DFT results

Formula	System	Theory	Remark	Result
the reaction Al(CH3)2Cl* → Al(CH3)Cl* + CH3* on Al/Co-terminated CoAl(110) precovered with 6.6 CH3 per nm²	0.91 nm² cell	rev-vdW-DF2	this method missed its lab check on clean surfaces' barriers; the layer rearranges into a higher form than its reference, and a lower one may exist; an adsorbed state may be short-lived; the barrier may be too high, as the path starts above the reactants' lowest state; the saddle has no imaginary mode on a rigid slab	activation barrier from the adsorbed reactant 1.00 eV
dissociation of adsorbed N2H4 into 2 adsorbed NH2 on Mo(110) with 1.1 preadsorbed C6H6 per nm²	periodic surface cell of 1.75 square nanometres	rev-vdW-DF2	this method missed its lab check on clean surfaces' barriers	activation barrier from the adsorbed reactant 0.41 eV; reverse activation barrier from the separately adsorbed products 3.14 eV